Simulation summary

1. h-BN, carbon–carbon complex (C_{N}–C_{N}), at the measured lattice, charge +1, spin 1/2, about C2v symmetry, nucleus: B with 3 N at 1.43 to 1.46 Å, 2.92 Å from the atom with the most spin, mean of 2 alike: HSE06 (remark: in a test radical the isotropic part was over 25% off the all-electron value) principal ¹¹B hyperfine coupling constant of smallest magnitude -2.44 MHz, intermediate-magnitude principal value of the ¹¹B hyperfine tensor -2.81 MHz, ¹¹B principal hyperfine component Azz (largest in magnitude) -4.57 MHz, core-polarization contribution to the ¹¹B isotropic hyperfine coupling constant -0.63 MHz